Computed values

formula & space group & method & result \\
\hline
NiRh2Se4 & C2/m & r²SCAN & optical dielectric constant (real part, 633 nm) 2.8; imaginary part of the relative permittivity at 633 nm 20 \\
As$_{3}$Ca$_{2}$MnNi$_{4}$ & P$\bar{4}$m2 & r²SCAN & nearest-neighbour Ni–As distance 2.33 Å; nearest-neighbour Mn–Ni distance 2.40 Å; nearest-neighbour Ca–As distance 3.05 Å \\